Simulation summary

crystal; system; functional; remark; result
bare Ir(111); ordered monolayer of the phosphonic acid C6H6F9O3P (R-PO(OH)2 → RPO3H* + ½ H2, R = 1H,1H,2H,2H-perfluorohexyl), 2.24 molecules per nm², 1 per cell; rev-vdW-DF2; "not checked against measurements; a thicker slab probably binds a little more strongly"; "reaction energy per molecule (from the uncoated surface and the gas, negative if favourable) -1.41 eV; reaction energy per area (from the uncoated surface and the gas, negative if favourable) -3.2 eV/nm²"
bare GaN(10-10); ordered monolayer of the carboxylic acid C12H22O2 (R-COOH → RCOO* + H*, R = undec-10-enyl, H* on a surface anion), 4.06 molecules per nm², 2 per cell; BEEF-vdW on rev-vdW-DF2 geometries; not checked against measurements; reaction energy per molecule (from the uncoated surface and the gas, negative if favourable) -3.55 eV
bare Al(111); ordered monolayer of the carboxylic acid C13H23F3O2 (R-COOH → RCOO* + ½ H2, R = 12,12,12-trifluorododecyl), 4.15 molecules per nm², 2 per cell; optB88-vdW on rev-vdW-DF2 geometries; "not checked against measurements; a thicker slab binds a little more weakly"; reaction energy per molecule (from the uncoated surface and the gas, negative if favourable) -3.33 eV
bare NiAl(110); ordered monolayer of the thiol C12H26S (R-SH → RS* + ½ H2, R = dodecyl), 4.33 molecules per nm², 1 per cell; rev-vdW-DF2; not checked against measurements; "reaction energy per molecule (from the uncoated surface and the gas, negative if favourable) -2.07 eV; reaction energy per area (from the uncoated surface and the gas, negative if favourable) -9.0 eV/nm²; work function of the uncoated surface 4.95 eV"